DFT results

Formula  Space group  System  Functional  Remark  Result
monoclinic HfO2  P21/c  C on O's site next to La on Hf's site, charge +2, spin 1/2, on the O site with 3 Hf at a mean 2.08 Å, about C1 symmetry, nucleus: O with 1 C at 1.42 Å and 3 Hf at 2.21 to 2.34 Å, 1.42 Å from the atom with the most spin  PBEsol on HSE06 geometries  -  ¹⁷O Fermi contact term -5.38 MHz; axial component of the ¹⁷O hyperfine tensor, (A∥ − A_iso)/2 -13.6 MHz; ¹⁷O CQ -7.21 MHz; ∫(ρ↑ − ρ↓) dV over the atom's Voronoi cell 0.088 electrons
monoclinic ZrO2  P21/c  chlorine–tantalum complex (ClO–TaZr), charge 0, spin 1, on the O site with 3 Zr at a mean 2.09 Å, about C1 symmetry, nucleus: O with 3 Zr at 2.14 to 2.29 Å and 1 Ta at 2.22 Å, 2.22 Å from the atom with the most spin  r²SCAN on HSE06 geometries  in a test radical the isotropic part was over 25% off the all-electron value  ¹⁷O Fermi contact term -2.07 MHz; axial component of the ¹⁷O hyperfine tensor, (A∥ − A_iso)/2 1.64 MHz
α-Al2O3  R-3c  carbon–vacancy complex (CAl–VAl), charge +3, spin 5/2, about C1 symmetry, nucleus: O with 4 Al at 1.87 to 1.98 Å, 9.23 Å from the atom with the most spin  PBEsol on HSE06 geometries  -  ¹⁷O Fermi contact term -3.49 MHz; axial component of the ¹⁷O hyperfine tensor, (A∥ − A_iso)/2 -5.05 MHz; ¹⁷O CQ 3.05 MHz; ∫(ρ↑ − ρ↓) dV over the atom's Voronoi cell 0.160 electrons